First-principles data

Within r2SCAN+rVV10, Y₆InSi₂Se₃ [C2/m, No. 12] is found to have a color coordinate L* of 68, a CIE 1976 a* coordinate of 1, a b* of 5 and a chroma in the CIE L*a*b* colour space of 6.
Within DFT-r2SCAN, fluorite-type gadolinium dihydride is found to have a color coordinate L* of 52, a CIE 1976 a* coordinate of -3, a b* of -6 and a chroma in the CIE L*a*b* colour space of 7.
Within DFT-r2SCAN, CoNi₆Rh [P4/mmm, No. 123] is found to have a color coordinate L* of 86, a CIE 1976 a* coordinate of 1, a b* of 0.00 and a chroma in the CIE L*a*b* colour space of 1.
Within DFT-r2SCAN, Zn₂GaAl₈ [C2/m, No. 12] is found to have a color coordinate L* of 95, a CIE 1976 a* coordinate of -1, a b* of -1 and a chroma in the CIE L*a*b* colour space of 2.
Within DFT-r2SCAN, PdAl₃ [P2₁/m, No. 11] is found to have a color coordinate L* of 84, a CIE 1976 a* coordinate of 1, a b* of -1 and a chroma in the CIE L*a*b* colour space of 1.
Within DFT-r2SCAN, ZrPdGa2 [P4/mmm] is found to have a color coordinate L* of 74, a CIE 1976 a* coordinate of 4, a b* of 2 and a chroma in the CIE L*a*b* colour space of 5.
Within DFT-r2SCAN, Cu₈Ge₂As [Immm, No. 71] is found to have a color coordinate L* of 70, a CIE 1976 a* coordinate of 4, a b* of -11 and a chroma in the CIE L*a*b* colour space of 11.
Within r2SCAN+rVV10, Y₆SbTe₃S₂ [C2/m, No. 12] is found to have a color coordinate L* of 60, a CIE 1976 a* coordinate of 6, a b* of 5 and a chroma in the CIE L*a*b* colour space of 8.